r²SCAN+rVV10 gives Se substituting for Zn in ilmenite-type ZnSiO3 (R-3) (1 in 8) a substitution energy of 6.23 eV.
SevenNet-l3i5 (machine-learned potential) gives Ca substituting for Y (next to 1 Sc, 8 Y and 4 Zn) in Y2ScZn (P4mm) (1 in 16) a substitution energy of 0.30 eV.
PBEsol predicts that substitutional Ni on the Ge site in Zr4Co7Ge6 (Im-3m) (on 1 of 12 sublattice sites) has a substitution energy of 1.63 eV.
r2SCAN predicts that substitutional Ge on the Ga site in Sc4RuCu2Ga (R-3m) (on 1 of 4 sublattice sites) has a substitution energy of -0.40 eV.
LDA predicts that Au substituting for Tl in Cs2NaTlF6 (Fm-3m) (1 in 4) (remark: doubtful: it includes the strain energy of another functional's geometry) has a substitution energy of 3.94 eV.
TM predicts that substitutional Pb on the In site (site 2 of 3) in In3Ga4AlN8 (R3m) (on 1 of 9 sublattice sites) (remark: doubtful: it includes the strain energy of another functional's geometry) has a substitution energy of 2.15 eV.
r2SCAN gives Se substituting for Te (next to 1 Cd and 3 Zn) in Cd2Zn2S3Te (P3m1) (1 in 6) a substitution energy of -0.73 eV.
r2SCAN gives substitutional Se on the O site (next to 4 Ca) in Ca2Ru2O7 (I41/amd) (on 1 of 28 sublattice sites) (remark: doubtful) a substitution energy of 4.73 eV.
PBEsol gives substitutional Ta on the Sc site in Y2ScAg (P4/mmm) (on 1 of 8 sublattice sites) a substitution energy of 0.65 eV.
r2SCAN predicts that substitutional Cd on the In site (site 3 of 5) in Sr3ScIn12 (P4/mmm) (on 1 of 24 sublattice sites) (remark: doubtful: it includes the strain energy of another functional's geometry) has a substitution energy of 0.15 eV.
r2SCAN predicts that Cl substituting for Te in Ag2HgGeS3Te (Cm) (1 in 4) has a substitution energy of -0.22 eV.
MS1 predicts that substitutional B on the Ga site (site 1 of 2) in In2GaSb3 (P3m1) (on 1 of 8 sublattice sites) (remark: doubtful: it includes the strain energy of another functional's geometry) has a substitution energy of 2.38 eV.
PET-OMAD-S (machine-learned potential) gives substitutional Pb on the Al site in Ga3AlP4 (C2221) (on 1 of 8 sublattice sites) a substitution energy of 2.09 eV.
r²SCAN+D3(BJ)-ATM predicts that substitutional Ag on the Au site in Au2Sn3 (R-3c) (on 1 of 12 sublattice sites) has a substitution energy of 0.67 eV.
vdW-DF3-opt1 predicts that Pb substituting for Sb (site 3 of 4) in Sb2S3 (P-1) (1 in 16) (remark: doubtful: it includes the strain energy of another functional's geometry) has a substitution energy of 0.20 eV.
r²SCAN+rVV10 predicts that Ru substituting for Se (site 1 of 2) in epsilon-InSe (P-6m2) (1 in 16) (remark: doubtful: the run may have ended in a false, metastable or unconverged electronic or spin state) has a substitution energy of 4.50 eV.
LDA predicts that P substituting for S (next to 5 Pb and 1 Sn) in Pb4SnS5 (C2/m) (1 in 15) (remark: doubtful: it includes the strain energy of another functional's geometry) has a substitution energy of 1.09 eV.
r²SCAN+SOC gives substitutional Nb on the vanadium site in L12 VCo3 (on 1 of 8 sublattice sites) a substitution energy of 0.22 eV.
r²SCAN-L predicts that substitutional P on the Te site (site 3 of 3) in Hf4S4SeTe3 (P1) (on 1 of 6 sublattice sites) (remark: doubtful: it includes the strain energy of another functional's geometry) has a substitution energy of 0.88 eV.
r2SCAN gives substitutional Br on the Te site in Cu3NiTe4 (P-43m) (on 1 of 16 sublattice sites) (remark: doubtful: it includes the strain energy of another functional's geometry) a substitution energy of -0.63 eV.
PET-OMAD-S (machine-learned potential) predicts that substitutional Mg on the Cu site in stannite Cu2CdGeSe4 (I-42m) (on 1 of 8 sublattice sites) has a substitution energy of -1.41 eV.
SOGGA gives substitutional Ge on the Ga site in AgGa2AsSe2 (I-4m2) (on 1 of 10 sublattice sites) (remark: doubtful: it includes the strain energy of another functional's geometry) a substitution energy of 1.28 eV.
r2SCAN predicts that substitutional Zn on the Al site in Ca2GaAl (Cmcm) (on 1 of 8 sublattice sites) has a substitution energy of 0.10 eV.
BLYP gives Zr substituting for Nb (site 3 of 4) in Ta2Nb4As3P3 (P1) (1 in 16) (remark: doubtful: it includes the strain energy of another functional's geometry) a substitution energy of -0.70 eV.
HSE06 predicts that substitutional Sc on the Ta site (14-fold site) in Ta5Al3 (Fmmm) (on 1 of 20 sublattice sites) has a substitution energy of 0.59 eV.
r2SCAN gives V substituting for Ti in MgTi2O5 (C2/c) (1 in 12) a substitution energy of 2.18 eV.
PBEsol predicts that Na substituting for W (site 2 of 2) in monoclinic WO3 (P21/c) (1 in 8) (remark: doubtful: the cell isn't fully relaxed) has a substitution energy of 13.30 eV.
PBEsol gives Zn substituting for Pt in B20 PtAl (P213) (1 in 16) a substitution energy of 1.74 eV.
LDA gives substitutional Se on the As site (site 2 of 3) in In6As5Sb (P-1) (on 1 of 10 sublattice sites) (remark: doubtful: it includes the strain energy of another functional's geometry) a substitution energy of -0.92 eV.
r2SCAN predicts that substitutional Ga on the Sn site (next to 11 Ag and 1 Sn) in Ag8Sn3 (C2/m) (on 1 of 9 sublattice sites) has a substitution energy of -0.11 eV.
SevenNet-l3i5 (machine-learned potential) gives substitutional Ta on the Ti site in TiNb6Ga (Amm2) (on 1 of 4 sublattice sites) a substitution energy of 0.17 eV.
HSE06 predicts that Ga substituting for Hg in CsLiHgSe2 (Cmme) (1 in 6) (remark: doubtful: it includes the strain energy of another functional's geometry) has a substitution energy of 0.75 eV.